DFT results

formula; space group; method; result
LiCr5S8; P-1; DFT (r2SCAN); "density 3.72 g/cm3; energy relative to competing phases 9 meV per atom; cohesive energy per atom 4.15 eV/atom"
BaAu2O4; I41/a; DFT (r2SCAN); "density 9.18 g/cm3; energy relative to competing phases -226 meV per atom; cohesive energy per atom 4.07 eV/atom"
LiMg5Ni2O8; P4/mmm; DFT (r2SCAN); "density 4.35 g/cm3; energy relative to competing phases 50 meV per atom; cohesive energy per atom 4.99 eV/atom; density of states at the Fermi energy 0.18 per eV per atom"
Li2Fe2(PO4)(P2O7); Amm2; r²SCAN+U; "density 3.34 g/cm3; energy relative to competing phases 33 meV per atom"
Li2Mg5B4N8; I222; DFT (r2SCAN); "density 1.84 g/cm3; energy relative to competing phases 58 meV per atom; cohesive energy per atom 4.98 eV/atom"
Fe2SeS; P-6m2; DFT (r2SCAN); "density 5.58 g/cm3; cohesive energy per atom 4.05 eV/atom; density of states at the Fermi energy 0.207 per eV per atom"
Ba3Sr15Ni2; R3m; DFT (r2SCAN); "density 2.92 g/cm3; cohesive energy per atom 2.10 eV/atom; density of states at the Fermi energy 0.83 per eV per atom"
Rb2Pd3Se4; Fddd; r²SCAN+rVV10; "density 5.67 g/cm3; energy relative to competing phases -58 meV per atom; cohesive energy per atom 3.68 eV/atom"